Computed values

1. *CH3OH → *CH2OH + *H on N(CH3)2*-precovered Mo(110), 4.5 N(CH3)2* nm⁻², 1.12 nm² cell: rev-vdW-DF2 (remark: this method missed its lab check on clean surfaces' barriers; the layer rearranges into a higher form than its reference, and a lower one may exist) forward activation barrier from the adsorbed reactant 0.67 eV, Ea,rev (from separately adsorbed products) 1.10 eV, transition-state energy relative to the gas-phase reactant 0.37 eV
2. elementary step Rh(CH2CHCH2)3* → Rh(CH2CHCH2)2(CH2CHCH)* + H* on O-covered Rh(111) with 10.2 preadsorbed O atoms per nm², 1.57 nm² cell: r2SCAN+rVV10//rev-vdW-DF2 (remark: the same calculation in rev-vdW-DF2 missed its lab check on clean surfaces' barriers; an adsorbed state may be short-lived; the slab's lower magnetic state isn't used) forward activation barrier from the adsorbed reactant 0.68 eV
3. cleavage of CCCC(CF2)O* into CCCC(CF)O* and F* on the Al/Cu-terminated (101) surface of θ-phase CuAl2: r2SCAN+rVV10//rev-vdW-DF2 (remark: the same calculation in rev-vdW-DF2 missed its lab check; the surface itself rearranges) forward activation barrier from the adsorbed reactant 0.30 eV
4. reaction Ru(cymene)(chd)* → Ru(cyclo[CH2CHCHCHCHCH])(cymene)* + H* on Ru(10-15), chd: 1,3-cyclohexadiene, cymene: p-cymene: rev-vdW-DF2 (remark: this method missed its lab check; an adsorbate's ring lies on the surface, and has nearly left its metal) forward activation barrier from the adsorbed reactant 0.08 eV